Formula	Symmetry	Case	Theory	Result	observed
CsTl2I4	I4/mmm	-	HSE06	calculated least direct gap 1.20 eV	-
SrCdHf2O6	Pmc2_1	-	HSE06	calculated least direct gap 4.70 eV	-
Cs2CdBr2Cl2	P21/m	-	HSE06	calculated least direct gap 5.01 eV	-
BeSO4·H2O	Cc	-	PBE	calculated least direct gap 5.94 eV	-
Na4Bi2HgO8	P-1	-	r2SCAN	calculated least direct gap 1.33 eV	-
NaPF6	Fm-3m	-	r2SCAN0	calculated least direct gap 11.34 eV; density 2.43 g/cm³; energy above competing phases 5 meV/atom	density 2.505 g/cm³ (cubic)
Na4SrP2	R-3m	-	LAK	calculated least direct gap 1.81 eV	-
Cs2NaAlF6	Fm-3m	spin-paired calculation	r2SCAN	calculated least direct gap 8.03 eV	-
Te7SCl2	P1	-	HSE06	calculated least direct gap 1.72 eV	-
Cs2MgHgF6	Fm-3m	-	HSE06	calculated least direct gap 5.04 eV; density 5.95 g/cm³; energy above competing phases 11 meV/atom	-
Rb4ScCr2F12	I4_1md	-	r2SCAN+U	calculated least direct gap 1.95 eV	-
TlTaSe3	Pnma	-	HSE06	calculated least direct gap 0.65 eV	-